Computed values

compound	space group	system	theory	remark	result
monoclinic hafnium oxide	P2_1/c, no. 14	As_O defect, on the O site with 3 Hf neighbours at a mean 2.08 Å, net spin 1 μB at charge 0 and 0 μB at charge -1	r²SCAN	one charge is never the lowest (negative U); the host also self-traps holes; such values missed their lab check	FWHM at 0 K of the luminescence from hole capture by a centre of charge -1 0.47 eV
diamond cubic silicon	-	Sb_Si-Au_Si complex, net spin 2 μB at charge 0 and 1 μB at charge -1	HISS	the spin is unsure; such values missed their lab check	photoluminescence linewidth at 0 K for recombination of a conduction-band electron with the defect in charge state 0 0.11 eV; FWHM at 0 K of the luminescence from hole capture by a centre of charge -1 0.12 eV
beta-Si3N4	P63/m	As on Si's site, net spin 1 μB at charge 0 and 0 μB at charge -1, in a metastable form at charge 0	r²SCAN	it has rearranged away from the named sites; one charge is never the lowest (negative U); such values missed their lab check	photoluminescence linewidth at 0 K for recombination of a conduction-band electron with the defect in charge state 0 0.66 eV
monoclinic ZrO2	P21/c	Ru on Zr's site, net spin 3 μB at charge +1 and 2 μB at charge 0	r²SCAN	such values missed their lab check	photoluminescence linewidth at 0 K for recombination of a conduction-band electron with the defect in charge state +1 0.50 eV
α-quartz silica	P3_221, no. 154	Ir_i defect, net spin 0 μB at charge -1 and 1 μB at charge -2, in a metastable form at charge -1	HISS	such values missed their lab check	FWHM at 0 K of the luminescence from hole capture by a centre of charge -2 0.57 eV
4H-silicon carbide	P6_3mc, no. 186	B_i defect, net spin 1 μB at charge 0 and 0 μB at charge -1	r²SCAN	one charge is never the lowest (negative U); such values missed their lab check	FWHM at 0 K of the luminescence from hole capture by a centre of charge -1 0.38 eV
alpha-gallium nitride	-	Va_Ga-Mn_Ga complex, net spin 3 μB at charge -2 and 4 μB at charge -3	HSE	such values missed their lab check	FWHM at 0 K of the luminescence from hole capture by a centre of charge -3 0.39 eV